Crystal & Symmetry & Case & Functional & Remark & Result \\
\hline
A15 vanadium-gallium & - & - & DFT-r2SCAN & - & density of states within about 0.4 eV of the Fermi level 1.395 states/eV per atom \\
Co2 Mg1 Ni2 Zr1 & Imm2, no. 44 & 1:1 superlattice & DFT-PBEsol & - & mean distance from Ni to its 6 nearest neighbours 2.395 Å \\
Pd2 S2 Se1 Te1 & P21, no. 4 & 4:4 superlattice & DFT-r2SCAN & doubtful: it includes the strain energy of another functional's geometry & energy of formation -0.3 eV/atom \\
Co2 Cu1 Pd1 Pt1 Si1 & Pmm2, no. 25 & 1:1 superlattice & DFT-PBEsol & - & density 10.18 g/cm³; mean distance to the nearest neighbour 2.360 Å; lattice constant a 3.848 Å; lattice constant b 3.895 Å; lattice constant c 5.561 Å; mean distance from Si to its 8 nearest neighbours 2.354 Å \\